Calculated properties

Calculations on AlGaTi6 [P-6m2, No. 187] with DFT (r2SCAN) yield a λ_dip (reflectance) of 410 nm and a reflectance at the local minimum of the reflection spectrum of 52 %.
Calculations on SrSiH [R-3m, No. 166] with DFT (r2SCAN) yield a λ_dip (reflectance) of 440 nm and a reflectance at the local minimum of the reflection spectrum of 29 %.
With DFT (r2SCAN), we obtain for Al2Pt2MgSr [P-3m1, No. 164] a λ_dip (reflectance) of 450 nm and a reflectance at the local minimum of the reflection spectrum of 32 %.
With DFT (r2SCAN), we obtain for Al2Rh2La [I4/mmm, No. 139] a λ_dip (reflectance) of 660 nm and a reflectance at the local minimum of the reflection spectrum of 52 %.
Calculations on Ru2CoLa2 [Immm, No. 71] with DFT (r2SCAN) yield a λ_dip (reflectance) of 530 nm and a reflectance at the local minimum of the reflection spectrum of 55 %.
Calculations on Sn2Ga3RuSc3 [P-62m, No. 189] with DFT (r2SCAN) yield a λ_dip (reflectance) of 600 nm and a reflectance at the local minimum of the reflection spectrum of 47 %.
Calculations on Rh3Sb2As2 [P2_1/c, No. 14] with DFT (r2SCAN) yield a λ_dip (reflectance) of 440 nm and a reflectance at the local minimum of the reflection spectrum of 47 %.
With DFT (r2SCAN), we obtain for GaIrB [Cmcm, No. 63] a λ_dip (reflectance) of 500 nm and a reflectance at the local minimum of the reflection spectrum of 44 %.
Calculations on MgZrCu2 [Fm-3m] with DFT (r2SCAN) yield a λ_dip (reflectance) of 580 nm and a reflectance at the local minimum of the reflection spectrum of 43 %.
With DFT (r2SCAN), we obtain for BaFeAsO [P4/nmm] a λ_dip (reflectance) of 530 nm and a reflectance at the local minimum of the reflection spectrum of 20 %.
Calculations on BaSr3Ag4 [Im-3m] with DFT (r2SCAN) yield a λ_dip (reflectance) of 720 nm and a reflectance at the local minimum of the reflection spectrum of 30 %.
Calculations on CuFe4Mo [F-43m, No. 216] with DFT (r2SCAN) yield a λ_dip (reflectance) of 560 nm and a reflectance at the local minimum of the reflection spectrum of 56 %.
With DFT (r2SCAN), we obtain for HgYb [Pm-3m, No. 221] a λ_dip (reflectance) of 530 nm and a reflectance at the local minimum of the reflection spectrum of 53 %.
With DFT (r2SCAN), we obtain for Fe6AlSn [P4/mmm] a λ_dip (reflectance) of 460 nm and a reflectance at the local minimum of the reflection spectrum of 48 %.
With DFT (r2SCAN), we obtain for AlIn2Pd4Ca [R-3m, No. 166] a λ_dip (reflectance) of 450 nm and a reflectance at the local minimum of the reflection spectrum of 35 %.
With DFT (r2SCAN), we obtain for BiSn2Au4Sb [I4/mmm, No. 139] a λ_dip (reflectance) of 630 nm and a reflectance at the local minimum of the reflection spectrum of 78 %.
Calculations on Al2Ir2Mn2TaZr [P-4m2, No. 115] with DFT (r2SCAN) yield a λ_dip (reflectance) of 430 nm and a reflectance at the local minimum of the reflection spectrum of 42 %.
With DFT (r2SCAN), we obtain for FeNb [Pm-3m, No. 221] a λ_dip (reflectance) of 590 nm and a reflectance at the local minimum of the reflection spectrum of 51 %.
With DFT (r2SCAN), we obtain for ZnCuPt2Sc4 [R-3m, No. 166] a λ_dip (reflectance) of 460 nm and a reflectance at the local minimum of the reflection spectrum of 25 %.
Calculations on Mn2WV3 [P4/mmm, No. 123] with DFT (r2SCAN) yield a λ_dip (reflectance) of 480 nm and a reflectance at the local minimum of the reflection spectrum of 52 %.
Calculations on GaFeCo2 [P4/mmm, No. 123] with DFT (r2SCAN) yield a λ_dip (reflectance) of 740 nm and a reflectance at the local minimum of the reflection spectrum of 51 %.
With DFT (r2SCAN), we obtain for Ag6ScLa5 [Immm, No. 71] a λ_dip (reflectance) of 570 nm and a reflectance at the local minimum of the reflection spectrum of 47 %.
Calculations on SrMg2Au4Zn [R-3m] with DFT (r2SCAN) yield a λ_dip (reflectance) of 530 nm and a reflectance at the local minimum of the reflection spectrum of 64 %.
With DFT (r2SCAN), we obtain for CuMn3Ti4 [Pmmm, No. 47] a λ_dip (reflectance) of 460 nm and a reflectance at the local minimum of the reflection spectrum of 41 %.